1. BaZrN2 (P4/nmm, No. 129), 300 K: r2SCAN median mean free path of heat-carrying phonons 7.6 nm, median velocity of the phonons responsible for heat conduction 2.5 km/s, thermal-conductivity-weighted median phonon lifetime 4.8 ps